First-principles data

Compound	Symmetry	Case	Method	Result
Mn13Cu11O32	R32	temperature: 300	Boltzmann equation in r2SCAN+U	average phonon linewidth-to-frequency ratio at 300 K from the Boltzmann transport equation with r2SCAN+U 9.72 %
rhombohedral bismuth ferrite	R3c	temperature: 300	Boltzmann equation in r2SCAN+U	average phonon linewidth-to-frequency ratio at 300 K from the Boltzmann transport equation with r2SCAN+U 4.80 %; relative contribution of phonon coherences to the lattice thermal conductivity at 300 K (BTE, r2SCAN+U) 14.14 %
MgFeVMo3O14	P1	temperature: 300, grain: 50	Boltzmann equation in r2SCAN+U	average phonon linewidth-to-frequency ratio at 300 K from the Boltzmann transport equation with r2SCAN+U 7.85 %; relative contribution of phonon coherences to the lattice thermal conductivity at 300 K (BTE, r2SCAN+U) 56.06 %
Fe3Li2F8	P4332	temperature: 300, grain: 20	Boltzmann equation in r2SCAN+U	average phonon linewidth-to-frequency ratio at 300 K from the Boltzmann transport equation with r2SCAN+U 2.78 %; relative contribution of phonon coherences to the lattice thermal conductivity at 300 K (BTE, r2SCAN+U) 22.73 %
WFe2O6	P42/mnm	temperature: 300	Boltzmann equation in r2SCAN+U	average phonon linewidth-to-frequency ratio at 300 K from the Boltzmann transport equation with r2SCAN+U 3.43 %; relative contribution of phonon coherences to the lattice thermal conductivity at 300 K (BTE, r2SCAN+U) 8.83 %
CuGd3O6	P-1	temperature: 300	Boltzmann equation in r2SCAN+U	average phonon linewidth-to-frequency ratio at 300 K from the Boltzmann transport equation with r2SCAN+U 2.67 %; relative contribution of phonon coherences to the lattice thermal conductivity at 300 K (BTE, r2SCAN+U) 13.75 %